{"compound": "TaNi2Rh", "space_group": "I4/mmm", "method": "r2SCAN+rVV10", "E_f [eV atom⁻¹]": -0.41}
{"compound": "MgCd7Te8", "space_group": "F-43m, no. 216", "method": "r2SCAN+rVV10", "E_f [eV atom⁻¹]": -0.58}
{"compound": "TiMoRe2", "space_group": "Fm-3m, no. 225", "method": "r²SCAN", "E_f [eV atom⁻¹]": -0.34}
{"compound": "DyAl", "space_group": "Pm-3m, no. 221", "method": "r²SCAN", "E_f [eV atom⁻¹]": -0.45}
{"compound": "Zr5Sn3B", "space_group": "P63/mcm", "method": "r²SCAN", "E_f [eV atom⁻¹]": -0.74}
{"compound": "Ti3CrAl2", "space_group": "P-3m1, no. 164", "system": "no spin", "method": "r²SCAN", "E_f [eV atom⁻¹]": -0.28}
{"compound": "CaMg2Sb2", "space_group": "P-3m1, no. 164", "method": "r²SCAN", "E_f [eV atom⁻¹]": -0.89}
{"compound": "Cu2CdGeSeS3", "space_group": "Cm, no. 8", "method": "r²SCAN", "E_f [eV atom⁻¹]": -0.49}
{"compound": "Sc2Rh3Ge5", "space_group": "Cmc21, no. 36", "method": "r²SCAN", "E_f [eV atom⁻¹]": -0.72}
{"compound": "AgHg2GaSe4", "space_group": "I-42m, no. 121", "method": "r²SCAN", "E_f [eV atom⁻¹]": -0.40}
{"compound": "KTlO2", "space_group": "R-3m", "method": "r2SCAN+rVV10", "E_f [eV atom⁻¹]": -1.25}
{"compound": "Mg4CdTe5", "space_group": "I-4", "method": "HSEsol", "E_f [eV atom⁻¹]": -0.92}
{"compound": "Ti5N2", "space_group": "C2/c, no. 15", "method": "r²SCAN", "E_f [eV atom⁻¹]": -1.23}
{"compound": "SrAgGe", "space_group": "P-6m2, no. 187", "method": "r²SCAN", "E_f [eV atom⁻¹]": -0.47}
{"compound": "Pd3Sn2Sb", "space_group": "Cmcm, no. 63", "method": "r2SCAN+rVV10", "E_f [eV atom⁻¹]": -0.49}
{"compound": "WMn2B4", "space_group": "Immm, no. 71", "method": "r²SCAN", "E_f [eV atom⁻¹]": -0.39}
{"compound": "double perovskite Cs2NaInF6", "method": "r²SCAN", "E_f [eV atom⁻¹]": -3.02}
{"compound": "NbTe5", "space_group": "Cmcm, no. 63", "method": "vdW-DF3-opt2", "E_f [eV atom⁻¹]": -0.21}
{"compound": "Co3AlSi5", "space_group": "C2/c, no. 15", "method": "r²SCAN", "E_f [eV atom⁻¹]": -0.38}
{"compound": "PbMg30FeO32", "space_group": "P4/mmm, no. 123", "method": "r2SCAN+U", "E_f [eV atom⁻¹]": -2.88}
{"compound": "Sc3Zn11", "space_group": "Immm", "method": "r²SCAN", "E_f [eV atom⁻¹]": -0.31}
{"compound": "La2Pd3Si", "space_group": "Pmm2, no. 25", "method": "r²SCAN", "E_f [eV atom⁻¹]": -0.90}
{"compound": "La4GeTe3", "space_group": "Cmmm", "method": "r²SCAN", "E_f [eV atom⁻¹]": -1.70}
{"compound": "Sc6Ni2Sn", "space_group": "Immm, no. 71", "method": "r²SCAN", "E_f [eV atom⁻¹]": -0.45}